Calculated properties

An ordered monolayer of the alcohol C4H10O (R-OH → RO* + H*, R = butyl, H* on a surface anion) on clean rutile SnO2 (110) surface was studied in r2SCAN+rVV10 on rev-vdW-DF2 geometries (remark: not checked against measurements; sensitive to the slab's thickness; a small difference, which magnifies errors; at one density or more, protons moved, so the layer isn't quite the equation's product), where its reaction energy per added molecule (on going from 3.11 to 4.66 per nm², negative if favourable) equals -1.4 eV.

Within rev-vdW-DF2, an ordered monolayer of the thiol C12H23F3S (R-SH → RS* + H*, R = 12,12,12-trifluorododecyl, H* on a surface anion) on bare wurtzite ZnO(10-10) (remark: not checked against measurements; a small difference, which magnifies errors) is found to have a reaction energy per added molecule (on going from 2.39 to 2.98 per nm², negative if favourable) of -3.1 eV and a reaction energy per added molecule (on going from 2.98 to 3.98 per nm², negative if favourable) of -2.6 eV.

Within optB88-vdW on rev-vdW-DF2 geometries, an ordered monolayer of the carboxylic acid C19H38O2 (R-COOH → RCOO* + H*, R = octadecyl, H* on a surface anion) on clean (1-102) facet of α-phase Al2O3 (remark: not checked against measurements; a small difference, which magnifies errors) is found to have a reaction energy per added molecule (on going from 2.74 to 4.11 per nm², negative if favourable) of -5.8 eV.

An ordered monolayer of the sulfonic acid C4H10O3S (R-SO3H → RSO3* + ½ H2, R = butyl) on bare Al(111) was studied in r2SCAN+rVV10 on rev-vdW-DF2 geometries (remark: not checked against measurements; a thicker slab binds a little more weakly; a small difference, which magnifies errors), where its reaction energy per added molecule (on going from 3.63 to 4.15 per nm², negative if favourable) equals -2.5 eV and its reaction energy per added molecule (on going from 4.15 to 4.84 per nm², negative if favourable) equals -1.5 eV.

Within r2SCAN+rVV10 on rev-vdW-DF2 geometries, an ordered monolayer of the phosphonic acid C2H7O3P (R-PO(OH)2 → RPO3H* + H*, R = ethyl, H* on a surface anion) on clean rutile TiO2 (110) surface (remark: not checked against measurements; sensitive to the slab's thickness; a small difference, which magnifies errors; at one density or more, protons moved, so the layer isn't quite the equation's product) is found to have a reaction energy per added molecule (on going from 2.61 to 3.49 per nm², negative if favourable) of -2.0 eV.

An ordered monolayer of the phosphonic acid C12H24F3O3P (R-PO(OH)2 → RPO3H* + ½ H2, R = 12,12,12-trifluorododecyl) on bare Ir(111) was studied in rev-vdW-DF2 (remark: not checked against measurements; a thicker slab probably binds a little more strongly; a small difference, which magnifies errors), where its reaction energy per added molecule (on going from 3.14 to 3.93 per nm², negative if favourable) equals -2.3 eV and its reaction energy per added molecule (on going from 3.93 to 4.49 per nm², negative if favourable) equals -2.0 eV.

An ordered monolayer of the carboxylic acid C19H38O2 (R-COOH → RCOO* + ½ H2, R = octadecyl) on bare Ta(110) substrate was studied in rev-vdW-DF2 (remark: not checked against measurements; a small difference, which magnifies errors; at one density or more, a carboxylate has bent over, and binds through its carbon too), where its reaction energy per added molecule (on going from 3.72 to 4.35 per nm², negative if favourable) equals -3.2 eV and its reaction energy per added molecule (on going from 4.35 to 5.21 per nm², negative if favourable) equals -3.8 eV.

An ordered monolayer of C6H6O (R-OH → RO* + ½ H2, R = phenyl) on unfunctionalized NiAl(110) was studied in rev-vdW-DF2 (remark: not checked against measurements; a small difference, which magnifies errors), where its reaction energy per added molecule (on going from 3.46 to 4.33 per nm², negative if favourable) equals -1.5 eV.